formula  case  theory  remark  result
silicon–carbon bond scission by the NH2O⁻ ion in water for SiC or SiCO modeled as the cluster Si(OH)2F-CH2SiH3  3 further explicit waters, etchant at 1 mol/L, associative path  ωB97M-V/SMD//B3LYP-D4  this method missed its lab check; B3LYP-D4 and ωB97M-V disagree, so the saddle may be misplaced  Gibbs free energy barrier at 25 °C (largest rise from the reactants or any preceding minimum) 137.9 kJ mol⁻¹; log10 k (Eyring, per bond, k in s⁻¹, 25 °C, 1 M etchant) -11.4; log10 of the bimolecular Eyring rate constant per bond (L mol⁻¹ s⁻¹, 25 °C, dilute limit) -5.2
reaction of H3PO4(aq) with the low-k SiOCH model cluster Si(OSiH3)(OH)2-CH3 that cleaves the Si–C bond  3 further explicit waters, etchant at 1 mol/L, direct path with no adduct  PBE0-D3(BJ)/SMD//B3LYP-D4  this method missed its lab check; a lower path may exist  Gibbs free energy barrier at 25 °C (largest rise from the reactants or any preceding minimum) 175.9 kJ mol⁻¹; log10 k (Eyring, per bond, k in s⁻¹, 25 °C, 1 M etchant) -18.0
Hf–O cleavage reaction Hf(OSiH3)2(OH)–OSiH3 + HF + H3O⁺ in water (hafnium silicate cluster model)  3 further explicit waters, etchant at 1 mol/L, its parts already together, an alternative to the lowest path found, a path on which the metal first binds the new group  LC-ωPBE-D3(BJ)/SMD//B3LYP-D4  this method missed its lab check; the metal has fewer neighbors than in many solids, so may react far more easily than its film; the metal may hold too few waters; ωB97M-V's barriers on metals are below measured ones; forms with a further bridge, which can be much lower, were left out  Gibbs free energy barrier at 25 °C (largest rise from the reactants or any preceding minimum) 37.1 kJ mol⁻¹
Si–Br bond-breaking reaction of Si(SiH3)3–Br, a cluster model for Si following halogen-based etching, with HF2⁻(aq)  2 further explicit waters, etchant at 1 mol/L, associative path  r²SCAN-D4/SMD//B3LYP-D4  this method missed its lab check; rough, as its top isn't a saddle  Gibbs free energy barrier at 25 °C (largest rise from the reactants or any preceding minimum) 29.5 kJ mol⁻¹; log10 k (Eyring, per bond, k in s⁻¹, 25 °C, 1 M etchant) 7.6